Computed values

- O₅SiSr₃ (I4/mcm, no. 140), (112) face: RPBE (remark: on (112), C next to Sr, H to O and Sr) E_a(CH₄(g) dissociative adsorption, RPBE) 0.509 eV, CH₄ dissociation TS energy (RPBE) 0.51 eV
- Ir6ZnAl5 (Cmmm), (010) surface: RPBE (remark: on the IrAl side of (010), next to Ir) E_a(CH₄(g) dissociative adsorption, RPBE) 0.98 eV, CH₄ dissociation TS energy (RPBE) 0.98 eV, RPBE dissociative adsorption energy of CH₄ (adjacent fragments) 0.58 eV
- TmYPd (Pnma), (001) surface: RPBE (remark: on (001), C next to Y, H to Pd and Y) E_a(CH₄(g) dissociative adsorption, RPBE) 1.007 eV, CH₄ dissociation TS energy (RPBE) 1.01 eV
- CuEuGa₂ (Cmcm, no. 63), (010) face: RPBE (remark: on (010), C next to Eu, H to Eu and Ga) E_a(CH₄(g) dissociative adsorption, RPBE) 1.10 eV, CH₄ dissociation TS energy (RPBE) 1.10 eV, RPBE dissociative adsorption energy of CH₄ (adjacent fragments) 0.59 eV
- La3PtCl3 (I4132), (110) surface: RPBE (remark: on (110), C next to La, H to La and Pt) E_a(CH₄(g) dissociative adsorption, RPBE) 0.927 eV, CH₄ dissociation TS energy (RPBE) 0.93 eV, RPBE dissociative adsorption energy of CH₄ (adjacent fragments) 0.10 eV
- Al₄Co₂Tc (R-3m, no. 166), (0001) face: RPBE (remark: on (0001), next to Co) E_a(CH₄(g) dissociative adsorption, RPBE) 0.992 eV, CH₄ dissociation TS energy (RPBE) 0.99 eV